Calculated properties

With DFT (r2SCAN), we obtain for Na5Os3O12 (P31m) a D(EF) with spin-orbit interaction of 0.20 per eV per atom and an E_coh with spin-orbit coupling of 4.61 eV atom⁻¹.
Calculations on PrOs4B4 (No. 86) with DFT (r2SCAN) yield a D(EF) with spin-orbit interaction of 0.67 per eV per atom.
With DFT (r2SCAN), we obtain for Ca3Pt9GeB2 (P-3m1) a D(EF) with spin-orbit interaction of 0.28 per eV per atom.
Calculations on Ta2Rh4Zn3 (No. 12) with DFT (r2SCAN) yield a D(EF) with spin-orbit interaction of 0.35 per eV per atom and an E_coh with spin-orbit coupling of 5.03 eV atom⁻¹.
With DFT (r2SCAN), we obtain for ThPt2 (No. 139) a D(EF) with spin-orbit interaction of 0.31 per eV per atom.
With DFT (r2SCAN), we obtain for TiIr2Al8 (No. 71) a D(EF) with spin-orbit interaction of 0.26 per eV per atom and an E_coh with spin-orbit coupling of 4.84 eV atom⁻¹.
With DFT (r2SCAN), we obtain for NbRhPdPt (No. 119) a D(EF) with spin-orbit interaction of 0.66 per eV per atom.
With DFT (r2SCAN), we obtain for La8RhIr3Au3 (No. 166) a D(EF) with spin-orbit interaction of 0.48 per eV per atom.
With DFT (r2SCAN), we obtain for Sr3Sn4Sb (No. 140) a D(EF) with spin-orbit interaction of 0.52 per eV per atom.
Calculations on Sc6Ru5Au (Immm) with DFT (r2SCAN) yield a D(EF) with spin-orbit interaction of 0.54 per eV per atom.
Calculations on Li3PmBi2 (No. 164) with DFT (r2SCAN) yield a D(EF) with spin-orbit interaction of 0.08 per eV per atom.
With DFT (r2SCAN), we obtain for LaPd2Sb2 (P4/nmm) a D(EF) with spin-orbit interaction of 0.35 per eV per atom.
With DFT (r2SCAN), we obtain for Ba3Au4In4 (No. 71) a D(EF) with spin-orbit interaction of 0.63 per eV per atom.
With r2SCAN+rVV10, we obtain for La4NiTe3 (Cmmm) a D(EF) with spin-orbit interaction of 0.67 per eV per atom.
Calculations on Ag8Au2Zn3 (No. 2) with DFT (r2SCAN) yield a D(EF) with spin-orbit interaction of 0.28 per eV per atom.
With DFT (r2SCAN), we obtain for CaRuSn (No. 129) a D(EF) with spin-orbit interaction of 0.31 per eV per atom.
With DFT (r2SCAN), we obtain for SrPd3Pt2 (No. 191) a D(EF) with spin-orbit interaction of 0.84 per eV per atom.
With DFT (r2SCAN), we obtain for MgSn (C2/m) a D(EF) with spin-orbit interaction of 0.37 per eV per atom.
With DFT (r2SCAN), we obtain for Ti3VIr2 (No. 164) a D(EF) with spin-orbit interaction of 0.61 per eV per atom and an E_coh with spin-orbit coupling of 6.03 eV atom⁻¹.
Calculations on Ca6Sn2ON (No. 225) with DFT (r2SCAN) yield a D(EF) with spin-orbit interaction of 0.43 per eV per atom.
With r2SCAN+rVV10, we obtain for Y6BiSb2Te3 (No. 12) a D(EF) with spin-orbit interaction of 0.39 per eV per atom.
With r2SCAN+rVV10, we obtain for Hg2B2F7 (No. 2) a D(EF) with spin-orbit interaction of 0.04 per eV per atom.
Calculations on hexagonal Laves phase ReBe2 with DFT (r2SCAN) yield a D(EF) with spin-orbit interaction of 0.33 per eV per atom.
With r2SCAN+rVV10, we obtain for La6Si2AsI3 (No. 12) a D(EF) with spin-orbit interaction of 0.47 per eV per atom.
Calculations on YPt2Ge3 (No. 12) with DFT (r2SCAN) yield a D(EF) with spin-orbit interaction of 0.26 per eV per atom.
With DFT (r2SCAN), we obtain for Mg5HfAu6 (Immm) a D(EF) with spin-orbit interaction of 0.33 per eV per atom.
Calculations on In12Sn3Sb (P4/mmm) with DFT (r2SCAN) yield a D(EF) with spin-orbit interaction of 0.45 per eV per atom.
With DFT (r2SCAN), we obtain for CaIr6Al12 (R-3m) a D(EF) with spin-orbit interaction of 0.32 per eV per atom and an E_coh with spin-orbit coupling of 5.14 eV atom⁻¹.
Calculations on LaSbTe (No. 62) with r2SCAN+rVV10 yield a D(EF) with spin-orbit interaction of 0.05 per eV per atom.
Calculations on BaPtAgBi2 (No. 129) with r2SCAN+rVV10 yield a D(EF) with spin-orbit interaction of 0.25 per eV per atom.
Calculations on Ca2MgSn (Fm-3m) with DFT (r2SCAN) yield a D(EF) with spin-orbit interaction of 0.36 per eV per atom.
With DFT (r2SCAN), we obtain for L12 Pt3In a D(EF) with spin-orbit interaction of 0.70 per eV per atom.